First-principles data

* quartz-type GeO2, oxygen divacancy, charge +2, atom: Ge with 4 O at 1.72 to 1.92 Å, part of the defect: r2SCAN ΔSCF (remark: such values missed their lab check) screening contribution to the Ge 2p binding-energy shift with respect to the pristine crystal -0.06 eV